Computed values

tetragonal Ti-Cu-Ga compound TiCuGa2 in No. 123 by anisotropic Eliashberg theory in r2SCAN => T_c (anisotropic Eliashberg, r2SCAN, any SOC correction included) 0.0 K
orthorhombic Sr-Mg-In compound Sr3Mg6In5 in No. 71 by anisotropic Eliashberg theory in r2SCAN => T_c (anisotropic Eliashberg, r2SCAN, any SOC correction included) 1.5 K
tetragonal Nb-Zn-Al compound NbZn2Al in No. 123 by anisotropic Eliashberg theory in r2SCAN => T_c (anisotropic Eliashberg, r2SCAN, any SOC correction included) 0.0 K
tetragonal praseodymium silver silicide PrAg2Si2 in No. 139 by anisotropic Eliashberg theory in r2SCAN => T_c (anisotropic Eliashberg, r2SCAN, any SOC correction included) 0.0 K
Li3Sc5O8 in P-4m2, spin-orbit: if heavy by anisotropic Eliashberg theory in r2SCAN => T_c (anisotropic Eliashberg, r2SCAN, any SOC correction included) 0.4 K
hexagonal Zr2GeN in No. 194 by anisotropic Eliashberg theory in r2SCAN => T_c (anisotropic Eliashberg, r2SCAN, any SOC correction included) 3.9 K
tetragonal Sc5GeS4 in No. 87 by anisotropic Eliashberg theory in r2SCAN => T_c (anisotropic Eliashberg, r2SCAN, any SOC correction included) 0.5 K
BaCd4Ge2 in Cmmm by anisotropic Eliashberg theory in r2SCAN => T_c (anisotropic Eliashberg, r2SCAN, any SOC correction included) 0.2 K
Zr2InC MAX phase by anisotropic Eliashberg theory in r2SCAN => T_c (anisotropic Eliashberg, r2SCAN, any SOC correction included) 0.0 K
tetragonal Mg-Ag-In compound MgAgIn14 in No. 123 by anisotropic Eliashberg theory in r2SCAN => T_c (anisotropic Eliashberg, r2SCAN, any SOC correction included) 3.5 K
ScTiN2 in R-3m by anisotropic Eliashberg theory in r2SCAN => T_c (anisotropic Eliashberg, r2SCAN, any SOC correction included) 2.1 K
orthorhombic barium nickel phosphide BaNi2P3 in No. 63 by anisotropic Eliashberg theory in r2SCAN => T_c (anisotropic Eliashberg, r2SCAN, any SOC correction included) 0.1 K